crystal  symmetry  theory  PCE under solar illumination [%]  FF under sunlight [%]  short-circuit photocurrent normalised to incident solar power [mA/W]  open-circuit voltage under solar illumination [V]
AlCuGeSe4  I-4  a photovoltaic cell's simulation (drift-diffusion, with HSE06's gap and AMSET on r2SCAN's bands)  12.55  84  121  1.23
Rb2Ge2S5  C2/c  a photovoltaic cell's simulation (drift-diffusion, with HSE06's gap and AMSET on r2SCAN's bands)  0.259  76  1  2.56